crystal, symmetry, case, theory, remark, result
CaOCl, "C2/m, monoclinic", -, r2SCAN+D3(BJ), -, wavenumber of the lowest-lying optical phonon at the Brillouin zone centre (negative if imaginary) 98.78 1/cm
Hg2Ge2Sb3As, "C2, monoclinic", -, PBEsol, -, formation energy 0.09 eV atom⁻¹
Ge3SeTe2, "P3m1, trigonal", (0001) in-plane biaxial strain of +2.4%, PET-OMat-S (machine-learned potential), without LO-TO splitting, highest optical phonon frequency at Γ 173 1/cm
TaMn4Ru, "F-43m, cubic", "under biaxial strain of +2% in the (111) plane, other dimensions fixed", MACE-MPA-0 (machine-learned potential), -, wavenumber of the lowest-lying optical phonon at the Brillouin zone centre (negative if imaginary) -32.31 1/cm
Ti2AlN, P63/mmc, +0.5% biaxial strain in the (0001) plane, r2SCAN+D3(BJ), -, average volume per atom 12.9 A^3/atom
HfTiSe2Te2, "P2/m, monoclinic", "ε_[010] = -1%, uniaxial", HSE06+D3(BJ), -, "near-Fermi-level density of states (DOS, window half-width ≈ 0.2 eV) 0.160 states/eV per atom; energy relative to the unstrained structure 0.894 meV atom⁻¹; uniaxial stress σ (positive in tension) -1.000 GPa"
Fe4HfSi3, P4/mmm, -2% biaxial strain in the (001) plane, r²SCAN, without LO-TO splitting, highest optical phonon frequency at Γ 454 1/cm
NaO3, P21, -, MACE-MPA-0 (machine-learned potential), -, wavenumber of the lowest-lying optical phonon at the Brillouin zone centre (negative if imaginary) 54.74 1/cm